Computed values

Zn7Cu3 in C2/m, no. 12 by r2SCAN => interband part of Im ε(ω) at a photon energy of 0.5 eV 13, interband part of Im ε(ω) at a photon energy of 0.75 eV 4.4, interband part of Im ε(ω) at a photon energy of 1 eV 2.9, interband part of Im ε(ω) at a photon energy of 1.25 eV 11, interband part of Im ε(ω) at a photon energy of 1.5 eV 25, interband part of Im ε(ω) at a photon energy of 2 eV 21